Calculated properties

Task: estimate the r2SCAN meta-GGA result for ReMnGe2 in P63/mmc, No. 194.
Answer: volumetric mass density 10.75 g/cc, decomposition energy ΔEd (compound minus competing phases) 151 meV/atom, cohesion energy 4.56 eV per atom and density of states at the Fermi level 0.42 per eV per atom

Task: estimate the r2SCAN+rVV10 result for TlSn2Sb in Pmmn, No. 59.
Answer: volumetric mass density 6.49 g/cc, decomposition energy ΔEd (compound minus competing phases) 105 meV/atom, cohesion energy 2.94 eV per atom and density of states at the Fermi level 0.07 per eV per atom

Q: What does r2SCAN+rVV10 give for Y2MoO5(O2) in P21/c, No. 14 (ISPIN = 1)?
A: The volumetric mass density is 5.28 g/cc and the cohesion energy is 6.24 eV per atom.

Q: What does r2SCAN meta-GGA give for cobalt distannide in I4/mcm, No. 140?
A: The volumetric mass density is 9.04 g/cc, the decomposition energy ΔEd (compound minus competing phases) is 112 meV/atom, the cohesion energy is 3.64 eV per atom and the density of states at the Fermi level is 0.29 per eV per atom.

Q: What does r2SCAN+rVV10 give for MgRu2Sb in Fm-3m, No. 225?
A: The volumetric mass density is 9.55 g/cc, the cohesion energy is 4.74 eV per atom and the density of states at the Fermi level is 0.347 per eV per atom.

Task: estimate the r2SCAN+rVV10 result for Cu4SnTe4 in P-1, No. 2.
Answer: volumetric mass density 6.64 g/cc, decomposition energy ΔEd (compound minus competing phases) 35 meV/atom, cohesion energy 3.43 eV per atom and density of states at the Fermi level 0.30 per eV per atom

Task: estimate the r2SCAN meta-GGA result for Nb6Mn6Zn2GeSi3 in P-6, No. 174.
Answer: volumetric mass density 7.19 g/cc, decomposition energy ΔEd (compound minus competing phases) 51 meV/atom, cohesion energy 4.77 eV per atom and density of states at the Fermi level 0.37 per eV per atom

Q: What does r2SCAN+U give for MgPdV2O6 in P1?
A: The volumetric mass density is 4.67 g/cc, the decomposition energy ΔEd (compound minus competing phases) is 103 meV/atom and the density of states at the Fermi level is 0.07 per eV per atom.